Simulation summary

formula & symmetry & functional & remark & result \\
\hline
tetragonal RhTi & - & optB88-vdW & - & Ti spin moment 0.00 μ_B \\
cubic intermetallic TiCoSn & #216 & r2SCANh & - & Ti spin moment 0.36 μ_B; Co spin moment 1.74 μ_B \\
γ-titanium monoaluminide & #123 & HSE & - & Ti spin moment 1.02 μ_B \\
CdI2-type titanium(II) chloride & - & PBE+D3 & - & Ti spin moment 0.52 μ_B \\
tetragonal Ti$_{2}$Na$_{2}$As$_{2}$O & #139 & HSE06+D3 & - & Ti spin moment 0.52 μ_B \\
spinel LiTi2O4 & Fd-3m & BEEF-vdW & - & Ti spin moment 0.00 μ_B \\
tetragonal intermetallic TiAu$_{2}$ & #139 & r2SCANh & - & Ti spin moment 0.76 μ_B \\
B19 PdTi & - & r2SCAN-L & - & Ti spin moment 0.00 μ_B \\
TiMn2 & P63/mmc & MS2 & - & Ti spin moment 0.10 μ_B; Mn spin moment 1.47 μ_B \\
rhombohedral titanous fluoride & - & r2SCAN+rVV10 & - & Ti spin moment 0.72 μ_B \\
hexagonal intermetallic Ti$_{2}$Ga & #194 & PBE+D3 & - & Ti spin moment 0.00 μ_B \\
cubic titanium nickel antimonide TiNiSb & #216 & revTPSS & - & Ti spin moment 0.00 μ_B \\
tetragonal Ti$_{2}$Na$_{2}$Sb$_{2}$O & #139 & revTPSS & - & Ti spin moment 0.14 μ_B \\
B2 FeTi & - & optB88-vdW & - & Ti spin moment 0.00 μ_B; Fe spin moment 0.00 μ_B \\
orthorhombic titanium(III) oxide chloride & #59 & revTPSS & it relaxed far from the starting structure & Ti spin moment 0.00 μ_B \\
CsCl-type titanium nickelide & - & HSE06+D3 & - & Ti spin moment 0.69 μ_B; Ni spin moment 1.17 μ_B \\